a TiSiGe(1 0 0) slab (space group No. 12) (13.7 Å slab) was studied in PBEsol, where its density of states N(E) averaged over approximately EF ± 0.2 eV equals 0.358 states/eV per atom.
a NiPdGe2(0 1 0) slab (space group No. 11) (7.1 Å slab) was studied in PBE, where its E_vac − EF equals 4.47 eV.
VTaZrSi6 (space group No. 3) was studied in MACE-MPA-0 (machine-learned potential), where its formation enthalpy equals -0.45 eV atom⁻¹.
an AlAg(11-20) slab (space group No. 187) (8.8 Å slab) was studied in PBE, where its density of states N(E) averaged over approximately EF ± 0.2 eV equals 0.418 states/eV per atom.
a face-centered cubic Ru(1 1 1) slab (10.9 Å slab) was studied in PBEsol, where its density of states N(E) averaged over approximately EF ± 0.2 eV equals 1.238 states/eV per atom.
A slab model of the (110) surface of AlRu (thickness of about 11 Å, with substitution of the outermost Al by Si) was studied in PBE, where its average nearest-neighbor distance equals 2.543 angstrom, its vertical height h between the lowest and highest atoms equals 8.461 angstrom and its substituent–host NN distance in the slab equals 2.465 angstrom.
Within PBE, a Si3CGe2(1 0 0) slab (space group No. 119) (film thickness: 5.5 Å, termination: H) is found to have an ionization potential of 4.13 eV.
Within r2SCAN, a neutral Si antisite on the Ti site (site 2 of 2) in TiSiC2 (space group No. 156) (pure-element reservoirs, 32-atom supercell) is found to have an E_form of 0.49 eV.
Within PET-OMat-S (machine-learned potential), a TlNa(0 0 1) slab (space group No. 227) (9.3 Å slab) is found to have a specific surface energy of 0.31 J/m2.
Within PBEsol, NbTiO4 (space group No. 65) is found to have a lattice parameter along the a axis of 6.621 angstrom, a b of 6.755 angstrom, a unit cell dimension c of 2.956 angstrom, a density ρ of 5.144 g cm⁻³, an average nearest-neighbor distance of 1.982 angstrom and a shortest interatomic distance of 1.970 angstrom.
The neutral O vacancy in SrSiO3 (space group No. 221) (pure-element reservoirs, 40-atom supercell) was studied in MACE-MPA-0 (machine-learned potential), where its E_form equals 5.95 eV.
an In2SbAs(1 0 0) slab (space group No. 115) (20.4 Å slab) was studied in optB88-vdW (remark: doubtful: it includes the strain energy of another functional's geometry), where its specific surface energy equals 0.52 J/m2.
SnSiGe2 (space group No. 115) was studied in PBEsol, where its density of states N(E) averaged over approximately EF ± 0.4 eV equals 0.059 states/eV per atom and its mixing enthalpy with respect to F-43m SiGe and F-43m SnGe equals 43.19 meV per atom.
Sc on the Ca site in MgCaF4 (space group No. 123) (1/4 substitution) was studied in PBEsol (remark: doubtful: the moment doesn't fit the electron count, so bands are partly filled on this k-mesh), where its computed largest spacing between adjacent energy levels near the Fermi level equals 6.096 eV and its computed occupied-unoccupied gap equals 0.000 eV.
An atomically thin sheet of SbVSe4 (space group No. 10) (1L nanosheet) was studied in PBE+D3(BJ) (remark: doubtful: the cell's symmetry or starting geometry may have kept it from a lower structure), where its density of states N(E) averaged over approximately EF ± 0.2 eV equals 0.637 states/eV per atom, its spin polarisation of the electronic states near the Fermi level equals 34.70 % and its max. atomic spin moment ms equals 0.989 μ_B.
Within PBEsol, AlLuGa2O6 (space group No. 146) is found to have a mean electronic dielectric constant ε∞ of 4.117, a static refractive index n(0) averaged over directions of 2.029 and a ne − no of -0.027.